DFT results

C12H19Ga [P-1]
functional: r2SCAN+rVV10
stiffness coefficient c44: 6.2 GPa
stiffness coefficient c55: 6.3 GPa
stiffness coefficient c66: 6.6 GPa
stiffness coefficient c14: -1.0 GPa
stiffness coefficient c15: -0.3 GPa
stiffness coefficient c16: -1.2 GPa

CuLuPbSeS2 [Cmcm]
functional: r²SCAN
dNN(Cu–S): 2.29 Å
dNN(Cu–Se): 2.49 Å
dNN(Lu–S): 2.70 Å
dNN(Pb–S): 3.05 Å

lithium thioantimonate (Li3SbS4) [I-42m]
functional: r²SCAN
energy offset between the first and second valence bands: 0.00 eV

Sn3Se4 [R-3m], 119Sn Mössbauer spectrum
functional: r2SCAN+rVV10
⟨δ⟩ relative to CaSnO3 or SnO2: 2.88 mm/s

Pt6Ca2As [C2/m]
functional: r²SCAN
stiffness coefficient c46: -2.3 GPa

ZnVSi2O6 [C2/c]
functional: HSE
magnitude of the largest V magnetic moment within atomic spheres: 2.27 Bohr magnetons

ScCuSrSeS2 [Cmcm]
functional: r²SCAN
dNN(Cu–S): 2.28 Å
dNN(Cu–Se): 2.43 Å
dNN(Sc–S): 2.64 Å
dNN(Sr–Se): 3.06 Å

BiLa7Sb2N2 [I4/mmm]
functional: r2SCAN+rVV10
partial DOS of N 2p states at EF per eV and N atom: 0.086

ZnPdHfMg [F-43m]
functional: r²SCAN
N(EF): 0.48 per eV per atom

SnNiSc [P-62m]
functional: r²SCAN
dNN(Ni–Sn): 2.62 Å
dNN(Sc–Ni): 2.82 Å

CrMo2Ge [P42/mmc]
functional: r²SCAN
wavelength of the reflectance dip: 430 nm
reflectance R(λ_dip): 53 %

Ru4ScY3 [P4/mmm]
functional: r²SCAN
free-carrier plasma energy without interband screening: 6.47 eV
lowest of the three principal unscreened plasma energies: 5.70 eV
lowest-energy plasmon: 10.91 eV
solar absorptance αs (opaque): 40 %
T_lum (film thickness 10 nm): 37 %
energy width ΔE of the hyperbolic window: 0.00 eV

Al3TlCs2F12 [R-3m]
functional: r2SCAN shifted to the HSE06 gap
direct absorption onset at α = 1 μm⁻¹: 6.99 eV
calculated absorption onset relative to the band gap: 0.04 eV
direct absorption onset at α = 10 μm⁻¹: 7.00 eV
direct absorption coefficient at 589 nm: 0.00 per μm
η_max of an ideal 0.5 μm thick solar cell (direct transitions only): 0.0 %

Sc12Co6Bi [Im-3]
functional: r²SCAN
6p-projected electron count per Bi site in the occupied bands: 4.1
occupied Bi 6p band center relative to the Fermi level: -3.29 eV

In3Ir2Zr2Hf [Amm2]
functional: r²SCAN
stiffness coefficient c44: 57.6 GPa
stiffness coefficient c55: 79.8 GPa
stiffness coefficient c66: 83.4 GPa

Hf5S8 [R-3m]
functional: r²SCAN
average QTAIM charge of Hf: 2.04 e
average QTAIM charge of S: -1.27 e

SnPtS3 [Pnma]
functional: r2SCAN+rVV10
rigidity modulus: 23.6 GPa
Young's modulus E: 59.3 GPa
Poisson's ratio: 0.25
density: 6.58 g/cm^3
bulk modulus (K): 34.7 GPa
universal anisotropy: 3.6

VBO4 [I-4]
functional: r2SCAN with spin–orbit coupling
SOC-induced valence-band spin splitting: 0.00 meV
conduction-electron spin splitting: 0.00 meV

Pd3CaSr2As4 [P-4m2]
functional: r²SCAN
cell volume per atom: 22 Å³ per atom

BaCoC2O6 [P-1]
functional: r2SCAN+U
magnetic ordering temperature in the mean-field approximation: 21 K
ΘCW: -33 K
bandwidth of spin-wave excitations: 4.6 meV
speed of the fastest magnons: 3.1 km/s

SnAu2Ca3 [P4/mmm]
functional: r²SCAN
cell volume per atom: 25 Å³ per atom

Pt4PdCoFe2 [P4mm]
functional: r²SCAN
magnetization: 1.05 T
spin polarization at EF: -54 %

Sn4In3Ba2 [Cmce]
functional: r²SCAN
formation energy from the elements: -0.5 eV/atom

Sn3Ir2La4Ge2 [C2/m]
functional: r²SCAN
stiffness coefficient c11: 103 GPa
stiffness coefficient c12: 44.1 GPa
stiffness coefficient c13: 55.6 GPa
stiffness coefficient c22: 126 GPa
stiffness coefficient c23: 61.6 GPa
stiffness coefficient c33: 127 GPa

Ag3CsF6 [P1]
functional: r²SCAN
dNN(Ag–F): 2.08 Å
dNN(Cs–F): 2.92 Å

NbTaTiHf [P4mm]
functional: r²SCAN
DOS(EF) (with SOC): 1.15 per eV per atom
cohesive energy including spin-orbit coupling: 6.08 eV/atom

CuAsTeO6 [P-31c]
functional: r2SCAN+U
partial DOS of Cu 3d states at EF per eV and Cu atom: 0.21
partial DOS of As 4s states at EF per eV and As atom: 0.00
partial DOS of As 4p states at EF per eV and As atom: 0.00
partial DOS of Te 5s states at EF per eV and Te atom: 0.00
partial DOS of Te 5p states at EF per eV and Te atom: 0.00
partial DOS of O 2p states at EF per eV and O atom: 0.007

InRu5Sc2Si2 [P4/mbm]
functional: r²SCAN
free-carrier plasma energy without interband screening: 3.30 eV
lowest of the three principal unscreened plasma energies: 2.17 eV
lowest-energy plasmon: 7.99 eV
solar absorptance αs (opaque): 50 %
T_lum (film thickness 10 nm): 24 %
energy width ΔE of the hyperbolic window: 0.00 eV

EuTiB2O6 [R-3], 151Eu Mössbauer resonance
functional: r²SCAN
isomer shift (IS) at the Eu site relative to EuF3: -10.6 mm/s
Eu quadrupole coupling constant: -5.74 mm/s
EFG tensor eigenvalue Vzz for Eu: -4.56 ×10²¹ V/m²
quadrupole asymmetry parameter for europium: 0.00

Ga4Zn2Ca3 [C2/m]
functional: r²SCAN
free-carrier plasma energy without interband screening: 3.94 eV
lowest of the three principal unscreened plasma energies: 3.50 eV
lowest-energy plasmon: 12.87 eV
plasmonic quality factor −ε1/ε2 at 633 nm: 0.20
solar absorptance αs (opaque): 42 %
T_lum (film thickness 10 nm): 26 %

Mg2ZrNbN4 [P2/m]
functional: r²SCAN
imaginary part of the interband dielectric function at 0.5 eV: 1.8
imaginary part of the interband dielectric function at 0.75 eV: 0.50
imaginary part of the interband dielectric function at 1 eV: 1.1
imaginary part of the interband dielectric function at 1.25 eV: 1.9
imaginary part of the interband dielectric function at 1.5 eV: 0.48
imaginary part of the interband dielectric function at 2 eV: 0.18

In8Mg15Ba6 [Fm-3m]
functional: r²SCAN
electron count per formula unit in the interstitial region: 0.43